DFT results

r2SCAN shifted to the HSE06 gap predicts that Ca₂Li₂S₆U (space group #12) has a n(589 nm, E ⊥ ab) of 2.45, a refractive index n_a at 589 nm of 2.47 and a real part of the refractive index for E ∥ b at 589 nm of 2.56.